Computed values

- otherwise H-saturated Si(110) surface, band of the Si-H stretch of SiH bonded to three Si (2 modes per cell) at the reacting site before the step Si2H5* → SiH* + SiH4(g) (at two bonded surface atoms (Si-Si2H5 and Si-H)), 1.3 nm² cell: r²SCAN+rVV10 (remark: not checked against measurements; this method's intensities are noisy on Si and Ge, and weak ones by twofold or more) IR intensity per cell with the field normal to the surface 13 km/mol
- α-cristobalite SiO2(101) slab bearing 4.9 NH2 per square nanometer of surface, band of the Si-N stretch of NH2 bonded to Si (mixed with the motion of the slab's own bonds; one mode per cell) at the reacting site before the step N-H* + SiMe3(NMe2) → N-SiMe3* + HNMe2, 1.6 nm² cell: rev-vdW-DF2 (remark: not checked against measurements; one of several forms of this termination) IR intensity per cell with the field normal to the surface 48 km/mol
- β-Si3N4(0001) with 6.0 NH2 and 6.0 NH per nm², band of the rock of NH2 bonded to Si (the higher in wavenumber of 2 such; 4 modes per cell) at the reacting site after the step N-H* + MoF6 → N-MoF5* + HF, 1.5 nm² cell: GGA-PBEsol (remark: not checked against measurements; the product may have lower forms) IR intensity per cell with the field normal to the surface 20 km/mol